- YPd4Cu2Si [R-3m], +0.75% biaxial strain in the (0001) plane: PET-OMat-S (machine-learned potential) energy relative to the unstrained cell 1.066 meV/atom, mean in-plane stress, positive in tension 1.475 GPa
- Ni3ZrGe2 [P63/mmc], keeping the TiNi3Ge2 lattice: DFT (LDA) calculated band gap 0.00 eV
- C5Ge4Si7 [Pm]: DFT-r2SCAN mean distance from the C site to its 4 nearest neighbours 1.829 Å
- Hf8Ru3Pd [P4/mmm]: DFT-HSE06 volume 18.8 Å³ per atom
- Sn3NiCo2La3 [P-62m]: DFT-r2SCAN density 8.067 g/cm³, mean distance to the nearest neighbour 2.864 Å, lattice constant a 7.396 Å, lattice constant c 4.125 Å, mean distance from the Co site to its 9 nearest neighbours 2.967 Å
- SnZnSb2 [I-42d]: DFT (LDA) volume 30.1 Å³ per atom
- GaNi2Al [Fm-3m]: PET-OMat-S (machine-learned potential) volume 12.1 Å³ per atom
- BaAuGe3 [I4mm]: DFT-PBEsol energy of formation -0.52 eV per atom
- W3NbS3Se5 [P3m1]: OFR2 density of states within about 0.4 eV of the Fermi level 0.230 states/eV per atom
- Al2In3N2P3 [R3m], -3% equibiaxial strain in (0001): GAM energy relative to the unstrained cell 21.51 meV/atom, mean in-plane stress, positive in tension -5.995 GPa
- Fe4Ni3Mn [Pmmm]: DFT-PBEsol (remark: doubtful; without LO-TO splitting) top optical phonon 292 cm⁻¹
- Ni2PdMoGe2 [P4mm]: DFT-r2SCAN volume 13.6 Å³ per atom